With a dielectric-dependent hybrid with spin–orbit coupling, we obtain for β-AlGaO3/β-(In0.125Ga0.875)2O3 (substrate: β-Ga2O3(−201)) (remark: this method failed a lab check: barrier for holes) a hole barrier from the first layer into the second of -0.298 eV.
With a dielectric-dependent hybrid with spin–orbit coupling, we obtain for β-(In0.25Ga0.75)2O3/β-Al1.25In0.5Ga0.25O3 (substrate: β-Al0.25In0.25Ga1.5O3(001)) (remark: this method failed a lab check: barrier for holes) a hole barrier from the first layer into the second of 0.254 eV.
Calculations on Al0.25Ga0.75N/GaN on GaN(10−10) with HSE06 with spin–orbit coupling (remark: this method failed a lab check: barrier for holes) yield a hole barrier from the first layer into the second of -0.158 eV.
Calculations on Mg0.125Zn0.875O/Mg0.375Zn0.625O on Mg0.375Zn0.625O(0001) with HSE06 with spin–orbit coupling (remark: this method failed a lab check: barrier for holes) yield a hole barrier from the first layer into the second of 0.235 eV.
Calculations on β-AlIn0.25Ga0.75O3/β-(In0.125Ga0.875)2O3 (substrate: β-AlIn0.25Ga0.75O3(001)) with a dielectric-dependent hybrid with spin–orbit coupling (remark: this method failed a lab check: barrier for holes) yield a hole barrier from the first layer into the second of -0.139 eV.
With HSE06 with spin–orbit coupling, we obtain for GaN/InGaN (In content 12.5%) (substrate: ZnO(0001)) (remark: this method failed a lab check: barrier for holes) a hole barrier from the first layer into the second of -0.0589 eV.
With HSE06 with spin–orbit coupling, we obtain for ZnCdSe (Zn content 56.25%)/InGaP (In content 68.75%) (substrate: Ge0.875Sn0.125(110)) a hole barrier from the first layer into the second of -0.347 eV, a theoretical first layer's gap of 1.80 eV and a theoretical second layer's gap of 1.59 eV.
With HSE06 with spin–orbit coupling, we obtain for Al0.625Ga0.375As0.8125Sb0.1875/Ge on Ge(110) a hole barrier from the first layer into the second of -0.673 eV, a theoretical first layer's gap of 1.49 eV and a theoretical second layer's gap of 0.716 eV.
Calculations on K0.5Ag0.5NbO3/SrSn0.25Ti0.75O3 (substrate: KTa0.5Sb0.5O3(001)) with a dielectric-dependent hybrid with spin–orbit coupling yield a hole barrier from the first layer into the second of 0.383 eV, a theoretical first layer's gap of 2.71 eV and a theoretical second layer's gap of 3.74 eV.
With a dielectric-dependent hybrid with spin–orbit coupling, we obtain for LaScO3/LaAl0.25Lu0.75O3 (substrate: BaSnO3(001)) a hole barrier from the first layer into the second of -0.378 eV, a theoretical first layer's gap of 6.04 eV and a theoretical second layer's gap of 6.32 eV.
Calculations on NaTaO3/LaAl0.5Y0.5O3 (substrate: SrTiO3(001)) with a dielectric-dependent hybrid with spin–orbit coupling yield a hole barrier from the first layer into the second of -0.0629 eV, a theoretical first layer's gap of 4.45 eV and a theoretical second layer's gap of 6.82 eV.
With HSE06 with spin–orbit coupling, we obtain for AlGaAs (Al content 43.75%)/Zn0.125Mg0.875S0.5625Se0.4375 (substrate: In0.6875Al0.3125P(110)) a hole barrier from the first layer into the second of 1.92 eV, a theoretical first layer's gap of 1.59 eV and a theoretical second layer's gap of 3.67 eV.
With a dielectric-dependent hybrid with spin–orbit coupling, we obtain for PbTiO3/K0.5Na0.5TaO3 on K0.5Na0.5TaO3(001) a hole barrier from the first layer into the second of 1.23 eV, a theoretical first layer's gap of 2.47 eV and a theoretical second layer's gap of 3.95 eV.
With a dielectric-dependent hybrid with spin–orbit coupling, we obtain for Ca0.5Pb0.5Zr0.75Hf0.25O3/SrTi0.75Ge0.25O3 (substrate: Ba0.5Pb0.5TiO3(001)) a hole barrier from the first layer into the second of 0.805 eV, a theoretical first layer's gap of 4.37 eV and a theoretical second layer's gap of 3.48 eV.
Calculations on CaHfO3/BaSn0.75Ti0.25O3 (substrate: KNbO3(001)) with a dielectric-dependent hybrid with spin–orbit coupling yield a hole barrier from the first layer into the second of 0.0639 eV, a theoretical first layer's gap of 6.68 eV and a theoretical second layer's gap of 4.71 eV.
Calculations on AlGaN (Al content 18.75%)/In0.125Al0.3125Ga0.5625N (substrate: Al0.1875Ga0.8125N(0001)) with HSE06 with spin–orbit coupling (remark: this method failed a lab check: barrier for holes) yield a hole barrier from the first layer into the second of -0.119 eV.